DFT results

Calculations on a (010)-oriented surface of orthorhombic Mg5Rh6Sn [Cmmm, orthorhombic] (13.1 Å film) with HSE yield a computed electronic band gap of 0.00 eV. Calculations on a nanosheet of WMo4S4Se6 with GGA-PBEsol yield a computed largest gap near E_F of 1.671 eV and a computed highest occupied to lowest unoccupied eigenvalue gap of 1.671 eV. With r²SCAN+rVV10, we obtain for Fe substituting for In (FeIn) (site 4 of 4) in trigonal In2BAs3 [P3m1, trigonal] (1 in 16) (remark: doubtful: the moment doesn't fit the electron count, so bands are partly filled on this k-mesh) a total spin magnetic moment of the cell of 3.375 μ_B and a maximum site-projected spin moment of 2.978 μ_B. Calculations on a (100)-oriented surface of monoclinic Pd3InSn [C2/m, monoclinic] (19.4 Å film) with GGA-PBEsol yield a DOS within ~0.2 eV of E_F of 0.327 states/eV per atom. Calculations on Cu substituting for Ga (CuGa) in hexagonal YGaO3 [P6_3cm, hexagonal] (1 in 6) with r²SCAN+rVV10 yield a ΔE_sub of 4.09 eV. Calculations on a neutral S vacancy (VS) (site 1 of 2) in monoclinic La8P4S3 [C2/m, monoclinic] (30-atom cell, from the pure elements) with r²SCAN yield a formation enthalpy of 5.40 eV. Calculations on a (10-10)-oriented surface of hexagonal Cd3SSe2 [P6_3mc, hexagonal] (7.3 Å film) with r²SCAN yield a surface energy per unit area of 0.34 J/m^2. Calculations on a (100)-oriented surface of tetragonal BaAl2S4 [P4/nbm, tetragonal] (15.3 Å film) with HISS+SOC yield an ionization energy of 7.34 eV.